Relaxed structures from a DFT study of the gas-phase insertion WBr5 + SiF2 → W(SiBrF2)Br4

They can include metastable forms and fragments. Learned potentials proposed many of the starting structures.

A free molecule (5 Br, 2 F, 1 Si and 1 W atoms, doublet), relaxed in ωB97X-D3(BJ):
9
pbc="F F F"
W 0.129 -0.351 -0.974
Br 2.231 -0.439 -2.09
Br -0.612 1.92 -1.414
Br 0.089 -2.445 0.259
Br -1.552 -1.186 -2.445
F -0.693 -0.475 2.561
Si -0.366 0.443 1.316
F -1.068 1.81 1.687
Br 1.841 0.723 1.102

The reactants' complex (5 Br, 2 F, 1 Si and 1 W atoms, doublet), relaxed in ωB97X-D3(BJ):
9
pbc="F F F"
W 0.408 0.112 -0.835
Br 2.009 0.884 0.767
Br 1.885 -0.893 -2.388
Br -1.683 -0.648 -1.77
Br 0.238 -1.994 0.648
Br 0.299 2.213 -1.996
F -0.603 -0.053 3.029
Si -1.574 -0.442 1.806
F -0.979 0.821 0.74
